Calculated properties

Q: What does r2SCAN+rVV10 give for Rb2CuTe2 [C2/m]?
A: The formation energy is -0.78 eV per atom.

Q: What does r2SCAN meta-GGA give for strontium hafnate (SrHfO3) [Cmcm, #63]?
A: The gap slope with pressure is 17.6 meV/GPa, the theoretical gap slope with log volume is -2.94 eV, the theoretical least direct gap slope with log volume is -3.11 eV and the hydrostatic bulk modulus is 167 GPa.

Q: What does r2SCAN meta-GGA give for Al2CoIr2PdTi2 [P-4m2, #115]?
A: The states at the Fermi level per eV per atom of its element (Ti 3d) is 0.66, the states at the Fermi level per eV per atom of its element (Co 3d) is 0.28, the states at the Fermi level per eV per atom of its element (Ir 5d) is 0.33, the states at the Fermi level per eV per atom of its element (Pd 4d) is 0.41 and the states at the Fermi level per eV per atom of its element (Al 3p) is 0.25.

Task: estimate the r2SCAN+rVV10 result for RbPb2NpBr8 [P2/m].
Answer: magnetisation 0.10 T

Task: estimate the r2SCAN meta-GGA result for As4Ca2NbNi3 [P-4m2, #115].
Answer: theoretical band gap 0.00 eV

Q: What does r2SCAN meta-GGA give for IrMo2Ti8 [C2/m, #12]?
A: The mean Bader charge (Ti) is 0.82 e, the mean Bader charge (Mo) is -1.72 e and the mean Bader charge (Ir) is -3.11 e.

Task: estimate the r2SCAN+rVV10 result for CsGeI3 [R3m].
Answer: mean Bader basin volume (Cs) 42.7 Å³, mean Bader basin volume (Ge) 19.4 Å³ and mean Bader basin volume (I) 49.3 Å³

Q: What does r2SCAN meta-GGA give for C14H10CdN6S2 [P-1]?
A: The r2SCAN gap without the coupling is 2.13 eV.

Q: What does r2SCAN meta-GGA give for Pt3Si [P4/mbm, #127]?
A: The unscreened plasma energy of free electrons is 1.98 eV, the least unscreened plasma energy over polarisations is 1.87 eV, the lowest plasmon is 18.86 eV, the sunlight absorbed by an opaque piece is 42 %, the daylight through a 10 nm film is 19 % and the width of hyperbolic range is 0.00 eV.

Task: estimate the r2SCAN+U shifted to the HSE06 gap result for BaH2Ni3O10V2 [R-3m, #166].
Answer: refractive index at long wavelengths 2.01, electronic permittivity 4.03, refractive index at 589 nm 2.06, birefringence at long wavelengths 0.051, birefringence at 589 nm 0.049 and Abbe number 24

Task: estimate the r2SCAN+rVV10 result for Ag2AsMnSe4 [I-4, #82].
Answer: magnetisation 0.23 T and spin polarisation at Fermi level 21 %

Q: What does r2SCAN+rVV10 give for Ba3Cu4Sb4 [C2/m, #12]?
A: The elastic constant (C44) is 29.7 GPa, the elastic constant (C55) is 30.4 GPa, the elastic constant (C66) is 35.3 GPa, the elastic constant (C15) is 0.2 GPa, the elastic constant (C25) is 4.2 GPa and the elastic constant (C35) is 1.5 GPa.